{"formula": "hexagonal Ti2AlN", "sg": "P6_3/mmc", "case": "B at an interstitial site, under 1 bar each of B2H6 and H2, if no compound forms", "xc": "DFT-r2SCAN", "remark": "not checked against measurements; beyond the dilute limit, so only a formal value", "log₁₀ solubility of B (B/host atomic ratio) at 400 °C": -0.4, "log₁₀ solubility of B (B/host atomic ratio) at 800 °C": 1.8}
{"formula": "cubic elemental iron", "sg": "Im-3m", "case": "B–vacancy complex, ferromagnetic, vacancies in equilibrium, under 1 bar each of B2H6 and H2, if no compound forms", "xc": "r2SCAN on rescaled RPBE geometries", "remark": "not checked against measurements; this functional tends to overestimate metals' moments", "log₁₀ solubility of B (B/host atomic ratio) at 100 °C": -2.0}